Within LAK on r²SCAN geometries, a Zn atom (bonded to 4 O; 3.86 Å from the defect) at an O vacancy holding two H (charge +2; as one H on metal and a hydroxyl; the missing O was bonded to 4 In; nearest metals In at 2.3 Å, In at 2.3 Å, In at 2.3 Å, In at 2.6 Å and Ga at 3.6 Å) in reduced-density amorphous InGaZnO₄ (ρ = 5.53 g cm⁻³) (remark: such values missed their lab check; a learned potential made the glass; the sign means little, as η is near 1) is found to have a ⁶⁷Zn NQCC (C_Q) of -21.1 MHz.
Within HSE06+D3(BJ)//r²SCAN+rVV10, Co_2 on clean β-Si₃N₄(0001) (lowest form found, unreacted with the surface) (remark: the same calculation in r2SCAN+rVV10 missed its lab check; the surface is metastable, as it has a lower form) is found to have a binding energy per atom relative to isolated adatoms (positive = bound) of -0.28 eV, a detachment energy of one atom to an isolated adatom of -0.55 eV and an average binding energy per atom of the supported cluster, free-atom reference (positive = bound) of 3.73 eV.
O2 adsorbed on bare β-Ga2O3(010) (coverage 0.73 per nm², intact) was studied in r²SCAN+rVV10 (remark: the program warned about an electronic state; the gap nearly closes, so it's sensitive to the cell and method; the surface is metastable, as it has a lower form), where its nonlocal dispersion contribution to the adsorption energy equals -0.12 eV, its ΔE_ZPE on adsorption equals 0.06 eV and its highest-frequency harmonic mode of the adsorbate equals 1207 cm^-1.
Within rev-vdW-DF2, the elementary step NH₃* → NH₂* + H* on Ru(0001) precovered with 1.9 cyclopentadienyl groups per nm² (1.59 nm² cell) (remark: this method missed its lab check on clean surfaces' barriers; any barrier to entering the layer is left out) is found to have a transition-state level on the energy profile, with the gas-phase reactant as zero of 0.26 eV.
Within RPBE//rev-vdW-DF2, dissociation of adsorbed SiClI₃ into SiClI₂* and I* on Si-terminated CoSi₂(111) is found to have a transition-state level on the energy profile, with the gas-phase reactant as zero of 0.82 eV.
rutile TiO2 with 2 Al for Ti and 1 O vacancy in 16 formula units (lowest arrangement found, (101) film at -1% biaxial strain, space group P1, the ideal rutile cell's axes, single domain at 0 K and fixed strain) was studied in r²SCAN+rVV10 with PBEsol's Born charges and ε∞ (remark: this method missed its lab check; the rutile cell can't hold a distortion that may lower it; functionals disagree over twofold along one direction; for one orientation of the dopants; the cell is polar, so this may be a frozen ferroelectric's response; undoped rutile TiO2 comes out much too soft), where its smallest eigenvalue of the static dielectric tensor equals 58.4, its middle eigenvalue of ε_static equals 93.6 and its highest principal value of the static permittivity tensor equals 367.
substitutional Sb on Si sites at the WSi₂(110)/TaN(0001) interface (tetragonal WSi₂, Ta-terminated WC-type TaN) (one solute atom per 0.71 nm², matched at 4:9 surface cells, rotated by 0.2°, TaN strained by 3.1% and 2.3%) was studied in r2SCAN (remark: this method missed its lab check; an idealized interface, with no sites tried inside the TaN; the host has moments that may be an artifact; the conductor would break within itself first), where its Rice-Wang ΔW_sep per solute, solute retained on the cleaved TaN surface (< 0 embrittling) equals -3.39 eV and its segregation-induced change in W_sep per unit area (solute staying on the TaN fracture surface) equals -0.77 J m⁻².
The band of the Mo-O stretch of O bonded to Mo and Si (mixed with the Si-O stretch of O bonded to Mo and Si; one mode per cell) at the reacting site after the step O-MoCl4* + NH3 → O-MoCl3(NH2)* + HCl (earlier: MoCl5 binds at O-H and loses Cl as HCl) on alpha-cristobalite SiO₂ (101) surface carrying 4.9 × 10¹⁴ single silanols/cm² (1.6 nm² cell) was studied in r²SCAN+rVV10 (remark: the product may have lower forms), where its avg. bond length (stretching bonds) equals 1.803 Å, its bond-projected interatomic force constant in Cartesian coordinates equals 28.8 eV/Å² and its weight of the assigned motion in the band equals 48 %.